Ca8MgCu2 (space group C2/m, no. 12) by r2SCAN -> density of states at the Fermi level 0.73 per eV per atom
La2MgNi (space group P4/mmm) by r2SCAN -> density of states at the Fermi level 0.74 per eV per atom
Nb3Pd2 (space group I4/mmm, no. 139) by r2SCAN -> density of states at the Fermi level 0.79 per eV per atom
MgAg3Ga2 (space group Cmmm, no. 65) by r2SCAN -> density of states at the Fermi level 0.30 per eV per atom
CrTi2S4 (space group C2/m, no. 12) by r2SCAN -> density of states at the Fermi level 0.31 per eV per atom
Fr2Tl3Sb (space group C2/c, no. 15) by r2SCAN -> density of states at the Fermi level 0.36 per eV per atom
Sr2Mg4AlSn3 (space group P-4m2, no. 115) by r2SCAN -> density of states at the Fermi level 0.27 per eV per atom
Pd3AuZn6 (space group P21/m, no. 11) by r2SCAN -> density of states at the Fermi level 0.30 per eV per atom
TaMnNiPt (space group Pmmm) by r2SCAN -> density of states at the Fermi level 0.29 per eV per atom
SrMgZn2Ga2 (space group P-3m1, no. 164) by r2SCAN -> density of states at the Fermi level 0.31 per eV per atom
SrNiIr2Ga4 (space group R-3m, no. 166) by r2SCAN -> density of states at the Fermi level 0.40 per eV per atom
Er5Au2Sb (space group I4/mcm, no. 140) by r2SCAN -> density of states at the Fermi level 0.75 per eV per atom